compound & symmetry & case & functional & density of states within about 0.4 eV of the Fermi level [states/eV per atom] \\
\hline
tetragonal Hf2 Ir9 Zr1 & P4/mmm, No. 123 & Na replacing Hf (Na$_{\mathrm{Hf}}$), substituted fraction x = 1/4 & WC & 0.852 \\